Computed values

antipolar orthorhombic (Pbca) ZrO2 with Ce on 6.25% of the cation sites, with the dopants filling adjacent cation planes in turn, normal to the polar phase's c axis, relaxed lattice, Zr₃₀Ce₂O₆₄ simulation cell
functional: r2SCAN
shortest edge of the pseudocubic cell: 5.076 Å
middle edge of the pseudocubic cell: 5.122 Å
longest edge of the pseudocubic cell: 5.287 Å